formula	space group	measured	theory	result
cubic perovskite TaSrO3	Pm-3m	-	DFT-r2SCAN	volume 13.1 A^3/atom
wurtzite BeSe	P63mc	BeSe (adamantine, F-43m): band gap = 4.3 eV (300 K)	DFT-HSE06	computed VBM–CBM gap 4.12 eV